Crystal & Space group & System & Functional & Electrical resistivity of a square nanowire 8 nm wide at 300 K (r2SCAN, with any SOC correction) [μΩ-cm] \\
\hline
NbRu4Ga3 intermetallic & Im-3m & spin-orbit: if heavy & DFT-r2SCAN & 18.7 \\